We ran modified Tersoff (force field) on hexagonal diamond Si (+0.5% [0001] uniaxial strain) and found that its lowest optical phonon frequency at Γ (imaginary shown as negative) is 185.6 cm^-1.
When CV2 (space group P-3m1) (-2.4% [11-20] uniaxial strain) is calculated with DFT-PBEsol (remark: without LO-TO splitting), the highest phonon wavenumber at q = 0 (without LO–TO splitting) is 728 cm^-1.
We ran rVV10 on PbO (space group Pnma) (under an applied pressure of 3 GPa) (remark: without LO-TO splitting) and found that its highest phonon wavenumber at q = 0 (without LO–TO splitting) is 477 cm^-1.
We ran HISS on MgCd5S2Te4 (space group P3m1) and found that its Debye temperature from elastic wave velocities is 188.1 K.